First-principles data

Pt₂Pd₃Ni₃ in Pmmm, no. 47 | r2SCAN (remark: doubtful) | average volume per atom: 13.6 Å³/atom
Pt₄Co₄Ge in I4/mmm, no. 139 | LDA | element-resolved orbital moment for the most magnetic element: 0.054 μB | polycrystalline Poisson's ratio ν (Hill average): 0.326 | polycrystalline longitudinal sound velocity: 4.853 km s⁻¹ | polycrystalline shear wave velocity: 2.464 km s⁻¹ | Debye temperature from elastic constants: 353.2 K
InGaNSb in P3m1, no. 156 | LDA (remark: doubtful) | average Fermi velocity: 3.976 10⁵ m/s
MoAgCl6 in R-3, +2% uniaxial strain along [1-100], other dimensions held | PBEsol | magnetic moment: 0.12 Bohr magnetons per atom
CaNaAuGeS4 in C2, -4.5% biaxial strain in the (010) plane, other dimensions held | HSE06 (remark: doubtful: two programs disagree under PBEsol) | energy difference ΔE with respect to the unstrained lattice: 32.73 meV/atom
Sc₂FeZn₄Ge₂ in I4/mmm, no. 139, AFM stacking of FM (101) layers | PBEsol | N(E) within ~0.4 eV of E_F: 0.504 states/eV per atom | largest on-site spin moment: 2.042 μB | energy relative to the ferromagnetically initialized state: 52.94 meV per Fe atom
β-MoGe₂ in I4/mmm, no. 139 | LDA | bulk modulus K: 184 GPa
In₆PAs₅ in C222, no. 21, +3% isotropic strain within the (100) plane | PET-MAD-S 1.6 (machine-learned potential) | average volume per atom: 28.6 Å³/atom
CuSnSb in I4mm, no. 107 | RPA@r²SCAN | heat of formation: 0.16 eV/atom
MnRu₄Si₃ in I4/mmm, no. 139, in the MnRu₄Ge₃ lattice | PBEsol | bulk modulus K: 191 GPa
ZrNb2SiC4 in P3m1 | HSE06 | calculated energy band gap: 0.00 eV
MnS₂ in P3̄m1, no. 164 | r²SCAN+rVV10 | largest on-site spin moment: 3.163 μB [experimental value: MnS2 (pyrite, Pa-3): ordered moment 5 μB (for Mn)]
AgInSe₂ in P4₂/m, no. 84, +1% strain along [100], no Poisson relaxation | vdW-DF2 | directionally averaged hole effective mass (harmonic mean): 1.364 m_0
ZrSiO4 in Cmmm | GW (G₀W₀@HSE06) | calculated min. direct gap: 3.816 eV
C₅H₅ClIN in P2₁/m, no. 11 | LDA | calculated min. direct gap: 2.048 eV
Mn₂CoPd₉ in P4/mmm, no. 123 | EV93 | magnetic moment: 1.02 Bohr magnetons per atom
MgZn2HgSe4 in I-4 | mBJ | calculated energy band gap: 2.06 eV
GePb2C2Sn in I-4m2 | r2SCAN | N(E) within ~0.2 eV of E_F: 0.412 states/eV per atom
Al₃NbO₇ in Pnma, no. 62 | MACE-MPA-0+D3(BJ) (machine-learned potential) (remark: without LO-TO splitting) | ω_max(Γ): 997 cm⁻¹
Sc2GaF9 in P-3m1, -2.4% uniaxial strain along [0001] | PBEsol (remark: doubtful) | directionally averaged hole effective mass (harmonic mean): 3.108 m_0
LaTaO₄ in Pbca, no. 61, +2.4% isotropic strain within the (001) plane | LDA | calculated min. direct gap: 2.835 eV
FeNi₇ in P6̄m2, no. 187 | EAM (force field) | average volume per atom: 11.1 Å³/atom
CaOsF6 in R-3m | r2SCAN | largest on-site spin moment: 1.194 μB
Mg4Pd6SnPb in C2/m | r2SCAN | heat of formation: -0.63 eV/atom
MgVN2 in P63/mmc | PET-OMat-S (machine-learned potential) | average volume per atom: 9.2 Å³/atom
C₂H₆N₁₀O₂ in P1̄, no. 2 | HSE06+D3 (remark: doubtful: two programs disagree under rVV10) | m_e*: 2.76 m_0
VRe₇ in P4/mmm, no. 123 | PET-OMat-S (machine-learned potential) | G_VRH: 98.95 GPa | polycrystalline Young's modulus (Hill): 269.3 GPa | elastic constant C11: 486.3 GPa | elastic constant C12: 203.0 GPa | elastic constant C13: 287.4 GPa | elastic constant C33: 372.6 GPa
Co4Al3 in I4/mmm | PET-OMat-S (machine-learned potential) | bulk modulus K: 143 GPa
AgCu₄CoSn₂ in Pmm2, no. 25, +1% isotropic strain within the (010) plane | r2SCAN | average volume per atom: 14.9 Å³/atom
NiAg₃O₆ in Cmmm, no. 65 | PBEsol+SOC | N(E) within ~0.2 eV of E_F: 0.740 states/eV per atom
EuPtAl₂ in R3m, no. 160 | PBEsol (remark: doubtful) | N(E) within ~0.2 eV of E_F: 1.447 states/eV per atom
Sc₃RhCo₂ in I4/mmm, no. 139, external pressure of 3 GPa | r2SCAN | magnetic moment: 0.12 Bohr magnetons per atom